Simulation summary

With r²SCAN, we obtain for Ba3RhO5 (space group P4/mbm, tetragonal) a nearest neighbours (Rh–O) of 1.89 Å and a nearest neighbours (Ba–O) of 2.65 Å.

With r²SCAN, we obtain for Ce3NS3 (space group Pnma, orthorhombic) a nearest neighbours (Ce–N) of 2.28 Å and a nearest neighbours (Ce–S) of 2.86 Å.

Calculations on C11H24N2O4 (space group P1, triclinic) with r2SCAN+rVV10 yield a nearest neighbours (H–N) of 1.03 Å, a nearest neighbours (C–H) of 1.09 Å and a nearest neighbours (C–O) of 1.26 Å.

Calculations on TiTa14Ru (space group Cmmm, orthorhombic) with r²SCAN yield a nearest neighbours (Ta–Ru) of 2.76 Å, a nearest neighbours (Ti–Ta) of 2.80 Å and a nearest neighbours (Ta–Ta) of 2.83 Å.

With r²SCAN, we obtain for U3Fe2Ge7 (space group Cmmm, orthorhombic) a nearest neighbours (Fe–Ge) of 2.31 Å and a nearest neighbours (U–Ge) of 2.97 Å.

With r2SCAN+U, we obtain for NaPu4O12 (space group P-1, triclinic) a nearest neighbours (Pu–O) of 1.84 Å and a nearest neighbours (Na–O) of 2.38 Å.

With r²SCAN, we obtain for Y2ZrAlN (space group P4/mmm) a nearest neighbours (Zr–N) of 2.24 Å, a nearest neighbours (Y–N) of 2.38 Å and a nearest neighbours (Y–Al) of 3.26 Å.

Calculations on Nd3Tb(PO4)4 (space group Cm) with r²SCAN yield a nearest neighbours (P–O) of 1.54 Å, a nearest neighbours (Tb–O) of 2.35 Å and a nearest neighbours (Nd–O) of 2.39 Å.

With r²SCAN, we obtain for BaCu2As2 (space group P4/mmm) a nearest neighbours (Cu–As) of 2.47 Å and a nearest neighbours (Ba–As) of 3.36 Å.

Calculations on K3Ag3Ta2S8 (space group C2/c, monoclinic) with r2SCAN+rVV10 yield a nearest neighbours (Ta–S) of 2.27 Å, a nearest neighbours (Ag–S) of 2.52 Å and a nearest neighbours (K–S) of 3.21 Å.

Calculations on La4Rh7As6 (space group Im-3m, cubic) with r²SCAN yield a nearest neighbours (Rh–As) of 2.62 Å and a nearest neighbours (La–Rh) of 3.05 Å.

With r²SCAN, we obtain for Pd8In2Bi (space group C2/m, monoclinic) a nearest neighbours (Pd–In) of 2.71 Å and a nearest neighbours (Pd–Bi) of 2.75 Å.

Calculations on RbK2Zn2F7 (space group I4/mmm, tetragonal) with r²SCAN yield a nearest neighbours (Zn–F) of 2.00 Å, a nearest neighbours (K–F) of 2.61 Å and a nearest neighbours (Rb–F) of 2.88 Å.

Calculations on NaY2Se3 (space group Immm) with r²SCAN yield a nearest neighbours (Y–Se) of 2.87 Å and a nearest neighbours (Na–Se) of 2.89 Å.

Calculations on CuHgGeF6 (space group C2, monoclinic) with r²SCAN yield a nearest neighbours (Ge–F) of 1.78 Å, a nearest neighbours (Cu–F) of 2.00 Å and a nearest neighbours (Hg–Hg) of 2.65 Å.

Calculations on CaLa5In3 (space group P-62m) with r²SCAN yield a nearest neighbours (La–La) of 3.19 Å, a nearest neighbours (La–In) of 3.26 Å and a nearest neighbours (Ca–Ca) of 3.48 Å.

With r²SCAN, we obtain for Zr6BAs2 (space group P-62m, hexagonal) a nearest neighbours (Zr–B) of 2.53 Å and a nearest neighbours (Zr–As) of 2.84 Å.

With r²SCAN, we obtain for Ti9C2N4 (space group P-3c1, trigonal) a nearest neighbours (Ti–N) of 2.08 Å and a nearest neighbours (Ti–C) of 2.09 Å.

With r2SCAN+rVV10, we obtain for Tl3YbS3 (space group P21/m, monoclinic) a nearest neighbours (Yb–S) of 2.70 Å and a nearest neighbours (Tl–S) of 2.89 Å.

With r2SCAN+rVV10, we obtain for Rb2ReS4 (space group Pnma, orthorhombic) a nearest neighbours (Re–S) of 2.17 Å and a nearest neighbours (Rb–S) of 3.26 Å.

Calculations on ScTi4N6 (space group Cmcm, orthorhombic) with r²SCAN yield a nearest neighbours (Ti–N) of 1.90 Å and a nearest neighbours (Sc–N) of 2.17 Å.

Calculations on C32H28Cu2N4O12 (space group P-1, triclinic) with r2SCAN+rVV10 yield a nearest neighbours (H–O) of 1.00 Å, a nearest neighbours (H–C) of 1.08 Å, a nearest neighbours (C–O) of 1.24 Å, a nearest neighbours (N–C) of 1.34 Å, a nearest neighbours (C–C) of 1.38 Å and a nearest neighbours (Cu–O) of 1.96 Å.

Calculations on SrCaGe (space group Pnma, orthorhombic) with r²SCAN yield a nearest neighbours (Ca–Ge) of 3.04 Å and a nearest neighbours (Sr–Ge) of 3.27 Å.

Calculations on ScHf4In (space group Cmmm, orthorhombic) with r²SCAN yield a nearest neighbours (Hf–Hf) of 3.04 Å and a nearest neighbours (Sc–In) of 3.09 Å.